aqueous [Hf(C2H5O2)(OH)(H2O)6]²⁺, dodecahedral, singlet, ligand bound by 1 alcohol O, protonated at alcohol O; ligand, in any protonation state: ethylene glycol by B3LYP-D4/C-PCM with no outer waters => harmonic frequency of the highest-energy normal mode 3833 1/cm
an O vacancy near the interface of amorphous Al2O3 on monolayer WSe2, 1.7 Å into the amorphous Al2O3 from interface 1, at a site bonded to 3 Al by TASK (remark: one site in one model; not converged with the cell's size; a lower structure may be missing; the same calculation in HSE06 missed its lab check) => effective correlation energy U_eff at charge state +1 0.26 eV
amorphous In-Ga oxide (In:Ga = 1:5), Ga atom (bonded to 5 O; 3.47 Å from the defect) at an O vacancy holding one H (charge -1; as H on metal; the missing O was bonded to 1 In and 2 Ga; nearest metals Ga at 1.3 Å, Ga at 2.0 Å, In at 2.2 Å, Ga at 3.5 Å and Ga at 3.6 Å) by DFT (r2SCAN) (remark: not checked against measurements; a learned potential made the glass; metals trap two of the electrons, and in HSE06 such forms are almost never as stable as charge +1; without the cell's charged background, about 0.2 eV higher per unit of positive charge; with the core hole its sign may differ) => Ga 1s binding energy shift in the initial-state approximation, relative to the Ga mean in the pristine film -0.18 eV, initial-state contribution to the Ga 1s binding energy shift, referenced to the same atom with no defect present -0.14 eV
bare Rh(111), ordered monolayer of the alkyne C20H38 (R-C≡CH → RCC* + ½ H2, R = octadecyl), 4.02 molecules per nm², 1 per cell by r2SCAN+rVV10 on rev-vdW-DF2 geometries (remark: this kind of calculation missed its lab check; such changes were mostly too negative) => work function change upon coating -1.45 eV
H$_{2}$* dissociation to 2 H* on Ru(0001) + 1.9 hfac/nm², 1.59 nm² cell, hfac: hexafluoroacetylacetonate by r2SCAN+rVV10//rev-vdW-DF2 (remark: the same calculation in rev-vdW-DF2 missed its lab check on clean surfaces' barriers) => reaction barrier measured from the adsorbed reactant 0.08 eV, E$_{TS}$ − E(separately adsorbed products) 0.92 eV, E$_{TS}$ relative to the gas-phase reactant -0.66 eV
Co(iPr-dad)2 adsorbed on Co/Si-terminated CoSi(100) precovered with 15.4 Si per nm², 1.56 nm² cell, iPr-dad: 1,4-diisopropyl-1,4-diazabutadiene by rev-vdW-DF2 (remark: this method missed its lab check on clean surfaces; the surface itself rearranges; an adsorbed state may be short-lived; the layer is metastable) => adsorption energy ΔE$_{ads}$ (exothermic negative) -2.33 eV
Mn diffusion along the coincidence interface of Cu(111) with C-terminated 3C-SiC(-1-1-1), matched at 13:9 surface cells, rotated by 13.9°, SiC strained by -1.4% and -1.4% by DFT-PBEsol (remark: the same calculation in r2SCAN missed its lab check; an idealized interface) => excess energy of Mn on a substitutional site over the most favorable Mn configuration there 0.00 eV, E(Mn_Cu + V_Cu pair) − E(most stable Mn state there) 0.61 eV
transition state of the gas-phase ligand exchange MoHCp(CO)3 + SiH2Cl2 → MoCpCl(CO)3 + SiH3Cl, along the singlet reaction coordinate by ωB97X-D3(BJ) => breaking Mo–H bond length 2.14 Å, MBO of the breaking Mo–H bond 0.22, breaking Si–Cl bond length 2.41 Å, MBO of the breaking Si–Cl bond 0.56, Mo-Cl distance (forming bond) 3.06 Å, Mayer bond order of the forming Mo-Cl bond 0.36
clean (10$\bar{1}$0) surface of AlN, N atom (in C6H14N; bonded to 2 C, and to Al of the surface) of the adsorbed product of the step SiH3(NiPr2) → SiH3* + NiPr2*, 1.08 nm⁻² coverage by HSE06 ΔSCF on r2SCAN+rVV10 geometries (remark: its lab check passed, but had no case like this; the product may have lower forms) => N 1s core ionization energy (relative to the vacuum level of the surface with no adsorbate, calibrated using one experimental peak) 402.62 eV, N 1s core-level shift with respect to the substrate line 1.50 eV
SiMe3Cl adsorbed on Ge(100)-(2×1), with one SH and one H on each dimer, and every SH on the same side of the row, not dissociated, surface concentration 0.78E14 cm-2 by r2SCAN+rVV10 => minimum nonbonded Cl(ads)···H(surf) distance 2.77 Å, largest Δr(Si–Cl) upon adsorption 0.016 Å
Si (Fd-3m), interstitial La at the 90° Shockley partial, Burgers vector 1/6⟨112⟩, line along ⟨110⟩, glide plane (111), core structure: glide set, with the single-period reconstruction, one defect per 15.4 Å of line by HSE06 on r2SCAN geometries (remark: not checked against measurements) => Fermi level above the bulk VBM at which the defect in the bulk changes between charge states 0 and -1 1.00 eV
CH$_{3}$C* dissociation to CH$_{2}$C* + H* at the (100) surface of iridium by harmonic transition-state theory on RPBE//rev-vdW-DF2 => decadic logarithm of the forward rate coefficient in s⁻¹ at 200 °C 3.7, decadic logarithm of the forward rate coefficient in s⁻¹ at 300 °C 5.2, decadic logarithm of the forward rate coefficient in s⁻¹ at 400 °C 6.2, base-10 logarithm of the per-site reverse rate constant in s⁻¹ at 300 °C and unit coverages 7.0
o-hafnia (Pca2$_{1}$, #29), N-for-O substitution, at the O site with 4 Hf neighbors (average distance 2.18 Å), spin moment 0 μB in the +5 charge state and 1 μB in the +4 charge state, with the +5 charge state in a metastable structure by hybrid DFT (HSE06) (remark: it has rearranged away from the named sites; one charge is never the lowest (negative U); an unsure charge correction; a lower structure may be missing; the host itself traps this carrier about as well) => trap level E$_{t}$ − E$_{v}$ (5+/4+) 0.21 eV, trap depth E$_{c}$ − E$_{t}$ (5+/4+) 5.88 eV
gallium(III) nitride (GaN), complex formed by a B-for-Ga substitution and a Cd-for-Ga substitution, charge 0, spin 1/2, about C1 symmetry, nucleus: N with 1 B at 1.61 Å, 2 Ga at 2.03 to 2.04 Å and 1 Cd at 2.35 Å, with the most spin by hybrid DFT (HSE06) => isotropic ¹⁴N hfcc 27.0 MHz, ¹⁴N anisotropic hyperfine constant b (A∥ = a + 2b) 31.4 MHz, ¹⁴N NQCC 3.94 MHz, η$_{Q}$ 0.33, site spin magnetisation (Voronoi-cell integration) 0.655 electrons, s-projected spin magnetization within the atom's PAW sphere 0.018 electrons
indium(III) phosphide (InP), vacancy-assisted diffusion of substitutional S on P sites, path: the lowest for long-range travel, charge +2 by DFT-PBEsol (remark: the pair may not be bound) => migration energy 2.01 eV
Ga on Hf's site near the interface of amorphous HfO2 on amorphous InGaZnO4, 5.9 Å into the amorphous HfO2 from interface 2, at a site bonded to 7 O by TASK (remark: one site in one model; a metastable level in HSE06; the glass itself may hold the carrier; involves a charge at which the stack's own anions bond to each other; the same calculation in HSE06 missed its lab check) => thermodynamic transition level ε(+1/0) relative to the valence band maximum of amorphous InGaZnO$_{4}$ 0.88 eV
amorphous ternary oxide containing indium and gallium in a mole ratio of 1 to 1, O atom (bonded to 1 In and 2 Ga; 3.07 Å from the defect) at interstitial H (charge -1; as H on metal; nearest metals In at 1.7 Å, Ga at 2.7 Å, In at 2.8 Å, Ga at 2.8 Å and Ga at 3.4 Å) by DFT (r2SCAN) (remark: not checked against measurements; a learned potential made the glass; usually not the lowest form at this charge; without the cell's charged background, about 0.2 eV higher per unit of positive charge; with the core hole its sign may differ) => O 1s binding energy shift in the initial-state approximation, relative to the O mean in the pristine film 0.50 eV, initial-state contribution to the O 1s binding energy shift, referenced to the same atom with no defect present 0.00 eV
interstitial C near the interface of nitrided SiO2 on 4H-SiC(11-20), 5.3 Å into the amorphous SiO2 from interface 2, bonded to 1 O + 1 Si at charge +2, bonded to 1 O + 2 Si at charge -1 by HISS (remark: one site in one model; includes a wider rearrangement of the stack; the same calculation in HSE06 missed its lab check) => effective correlation energy U_eff at charge state +1 -0.66 eV, effective correlation energy U_eff at charge state 0 3.67 eV
(010)-oriented β-Ga$_{2}$O$_{3}$ with a hydroxylated surface (terminal OH: 5.8 × 10¹⁴ cm⁻², bridging OH: 5.8 × 10¹⁴ cm⁻²), surface O atom (bonded to H and Ga, and to Ga of the adsorbate; 0.3 Å below the adsorbate-free surface's top heavy atom; one of 2 alike) beside the adsorbed product of the step O-GaMe2* → O-Ga(CH2)* + CH4 (earlier: GaMe3 binds at O-H and loses Me as CH4), 0.73 nm⁻² coverage by r2SCAN+rVV10 (remark: the product may have lower forms) => d_O-H 0.96 Å, d_O-Ga 1.97 Å, O(surface)-Ga(adsorbate) bond distance 1.96 Å
the reaction TaCp2* + H* → Ta(Cp)* + CpH* on Si-terminated TaSi2(10-12) by harmonic transition-state theory on optB88-vdW//rev-vdW-DF2 (remark: the same calculation in rev-vdW-DF2 missed its lab check on barriers; the saddle is only one stage's, and another may be higher; the barrier may be far too high, as the path may not begin at the reactant's lowest pose; DFT didn't follow the whole path) => log10 of the forward rate constant in site⁻¹ s⁻¹ at 200 °C and unit coverages 2.7, log10 of the forward rate constant in site⁻¹ s⁻¹ at 300 °C and unit coverages 4.5, log10 of the forward rate constant in site⁻¹ s⁻¹ at 400 °C and unit coverages 5.8, base-10 logarithm of the per-site reverse rate constant in s⁻¹ at 300 °C and unit coverages -4.0
normal Al-O bond near the interface of a-Al$_{2}$O$_{3}$ on a MoS$_{2}$ monolayer, 2.1 Å into the amorphous Al2O3 from interface 1, total charge 0, reaction: among the atoms of Al-O + HF, a step that breaks Al-O, Al-O, Al-O and O-H and forms Al-O, Al-O and O-H by HISS + transition-state theory with a kT/h prefactor (remark: one path at one site in one model; a more direct path may be much lower; may include a change elsewhere in the stack; not checked against measurements) => common logarithm of the forward rate coefficient in s⁻¹, with zero-point correction, at 125 °C 7.0, common logarithm of the forward rate coefficient in s⁻¹, with zero-point correction, at 400 °C 9.7, log10(k$_{rev}$/s⁻¹) with zero-point energy correction at 125 °C 2.3, log10(k$_{rev}$/s⁻¹) with zero-point energy correction at 400 °C 6.9
α-quartz germania, O vacancy, N↑ − N↓ equivalent to 0 μB at q = +2 and 1 μB at q = +1 by hybrid DFT (HSE06) (remark: one charge is never the lowest (negative U)) => generalised configuration coordinate offset ΔQ between the +2 and +1 charge states 12.44 amu^½ Å, largest shift in atomic position between the relaxed +2 and +1 charge states 1.26 Å
a 4-atom Mo cluster on bare monoclinic WO3(001), unreacted with the surface by HSE06+D3(BJ)//r2SCAN+rVV10 (remark: the same calculation in r2SCAN+rVV10 missed its lab check; an atom lies within the surface; may include a change of the surface itself; the two forms lie at unlike depths, so it's no preference of shape) => energy change on going from the flat-lying to the heaped or upright form 0.23 eV
the gas-phase oxidative addition RhCl(PF3) + HF → RhHClF(PF3) by PBE0-D3(BJ)//ωB97X-D3(BJ) (remark: the same calculation in ωB97M-V missed its lab check on activation energies) => activation enthalpy ΔH‡ at 298 K for the singlet pathway from isolated reactants 26.4 kJ/mol
bare La$_{2}$O$_{3}$(0001) in its hexagonal polymorph, ordered monolayer of the alcohol C4H10O (R-OH → RO* + H*, R = butyl, H* on a surface anion), areal density 3.74 nm⁻², 2-molecule supercell by BEEF-vdW on rev-vdW-DF2 geometries (remark: not checked against measurements; includes a rearrangement of the surface) => ΔE$_{rxn}$ per molecule (vs uncoated surface + gas, negative if favourable) -1.07 eV
O vacancy near the amorphous SiO$_{2}$/β-Ga$_{2}$O$_{3}$($\bar{2}$01) interface, site 1.7 Å inside β-Ga$_{2}$O$_{3}$, measured from interface 2, coordinated by 3 Ga by HISS (remark: one site in one model; a nearby site is lower; a lower state of another sort isn't counted; not converged with the cell's size; the same calculation in HSE06 missed its lab check) => (+2/0) charge-state transition level above the valence-band edge of β-Ga$_{2}$O$_{3}$ 3.67 eV
InAlP2 (P-4m2) with Be on 6.25% of the In sites (6.8×10²⁰ cm⁻³), ordered alloy, periodic array of neutral dopants, at the undoped r2SCAN lattice, no spin-orbit coupling by LAK on r2SCAN geometries (remark: not checked against measurements) => Fermi energy below the valence band edge for jellium doping of the pure host to the same hole density 0.199 eV
a-In–Ga–Zn–O with cation ratio In:Ga:Zn = 4:2:3, In atom (neighbours O at 2.17, 2.18, 2.21, 2.21, 2.29 and 2.30 Å; nearest metal Zn at 3.02 Å; 7.31 Å from the defect) at an O vacancy holding one H (charge 0; as H on metal; the missing O was bonded to 3 In; nearest metals In at 2.1 Å, In at 2.2 Å, In at 2.3 Å, Ga at 3.0 Å and Zn at 3.4 Å) by DFT (r2SCAN) (remark: a learned potential made the glass; it may ionize in a larger cell; this form is never the stable one in HSE06) => s-projected atomic spin population (PAW sphere) 0.004 electrons, on-site p spin magnetisation within the PAW radius 0.001 electrons, local d spin magnetization in the PAW sphere 0.000 electrons
SiO2 on Si(001), Si atom (bonded to 3 O at 1.61 to 1.62 Å and 1 B at 2.09 Å; bonded to the added B; 0.3 Å into the Si from the interface) at a Si dangling bond (backed by three Si, a model of the Pb1 centre) with B in place of the Si (charge 0; 1.1 Å into the Si from the interface) in a stack by hybrid DFT (HSE06) (remark: one small model of the interface) => ground-state Si partial charge from intrinsic atomic orbitals 1.55 e
amorphous ternary oxide containing indium and gallium in a mole ratio of 2 to 1, O atom (bonded to 4 In; 2.59 Å from the defect) at an O vacancy holding two H (charge 0; as two H on metals; the missing O was bonded to 4 In; nearest metals In at 2.2 Å, In at 2.2 Å, In at 2.3 Å, In at 2.4 Å and Ga at 3.7 Å) by DFT (r2SCAN) (remark: such values missed their lab check; a learned potential made the glass) => C_Q (e²qQ/h) of ¹⁷O 2.24 MHz, asymmetry parameter η of the electric field gradient tensor 0.85
the aqueous equilibrium [Mo(OH)4(H2O)2] + C3H4O4 ⇌ [MoO(C3H2O4)(H2O)3] + 2 H2O, ligand, in any protonation state: malonate by PBE0-D3(BJ)/SMD//B3LYP-D4 with 12 explicit outer waters (remark: not checked against measurements, and ωB97M-V/SMD's mean absolute error on binding constants is 2.5 log units) => log10 equilibrium constant (25 °C) 3.9
gas-phase ligand substitution of Ir(CH$_{2}$CHCH$_{2}$)(CO)$_{3}$ with SiH$_{3}$N(CH$_{3}$)$_{2}$, giving Ir(N(CH$_{3}$)$_{2}$)(CO)$_{3}$ and releasing SiH$_{3}$CH$_{2}$CHCH$_{2}$ by PW6B95-D3(BJ)//ωB97X-D3(BJ) (remark: not checked against measurements) => ΔH$_{rxn}$ at 298 K 79.8 kJ/mol